Simulation summary

Task: estimate the PW91 result for a (110)-oriented surface of InSb-I (9.4 Å film) (remark: doubtful: it includes the strain energy of another functional's geometry).
Answer: surface energy 0.39 J/m²

Q: What does PW91 give for a (0001)-oriented surface of Re$_{2}$Cr in P-3m1, No. 164 (13.1 Å film) (remark: doubtful)?
A: The calculated VBM–CBM gap is 0.00 eV.

Q: What does GGA-PBEsol give for Ba$_{2}$Mg in I4/mcm, No. 140 (remark: without LO-TO splitting)?
A: The highest optical phonon frequency at Γ is 168 1/cm.

Q: What does GGA-PBEsol give for Cl incorporated on the O sublattice (Cl$_{\mathrm{O}}$) (site 2 of 3) in MgZn$_{5}$O$_{6}$ in P31m, No. 157 (1 in 18)?
A: The ΔE$_{sub}$ is 2.20 eV.